First-principles data

rubidium metatitanate in P-1 / r²SCAN / shear modulus 13 GPa / Young's modulus 34 GPa
GaZn8Ge7N16 in P1, neutral point defect V_N / r²SCAN / change of the net moment by a vacancy 0.00 μB